Computed values

- fcc Pd: PBEsol D(E) averaged from about 0.2 eV below to about 0.2 eV above EF 2.121 states/eV per atom, average electron speed at the Fermi level 2.953 10⁵ m/s, GH 53.05 GPa, VRH Young's modulus 146.4 GPa, elastic modulus C11 244.9 GPa, elastic modulus C12 182.8 GPa [measured: shear modulus 43 GPa (polycrystal, coarse-grained, fully dense), Young's modulus 112 GPa, C11 234 GPa, C12 177.1 GPa (single crystal, 293 K, ultrasonic)]